Calculated properties

Within r2SCAN+rVV10, the (100) surface of CuIn3Se5 in P1 is found to have a surface energy γ of 0.6 J/m^2. Within r2SCAN, a (001)-oriented surface of Pt₃Cs₂Se₄ in Fmmm is found to have a surface energy γ of 0.1 J/m^2. Within r2SCAN, a (511)-oriented surface of Bi₄Ca₃ in Fdd2 is found to have a surface energy γ of 0.5 J/m^2. The (102) surface of ZnIn2SnSb4 in I-42m was studied in r2SCAN, where its surface energy γ equals 0.5 J/m^2. Within r2SCAN, a (001)-oriented surface of CoGeS in P2₁/c (without spin polarization) is found to have a surface energy γ of 1.1 J/m^2. A (110)-oriented surface of ordered CuGaTe₁.₅S₀.₅ in C2 was studied in r2SCAN, where its surface energy γ equals 0.4 J/m^2. A (112̄3)-oriented surface of indium fluoride in R3̄c was studied in r2SCAN+rVV10, where its surface energy γ equals 0.8 J/m^2. The (100) surface of Sr3Zr2O7 in I4/mmm was studied in r2SCAN, where its surface energy γ equals 1.1 J/m^2. Within r2SCAN, a (103)-oriented surface of Ca₅GeSi₂ in I4/mcm is found to have a surface energy γ of 0.9 J/m^2. Within r2SCAN, the (311) surface of Hf3Al3N in Fd-3m is found to have a surface energy γ of 2.0 J/m^2. A (310)-oriented surface of sulvanite-type copper tantalum sulfide was studied in r2SCAN (remark: may be polar), where its surface energy γ equals 0.7 J/m^2. A (101̄1)-oriented surface of scandium monotelluride in P6₃/mmc was studied in r2SCAN+rVV10, where its surface energy γ equals 0.8 J/m^2.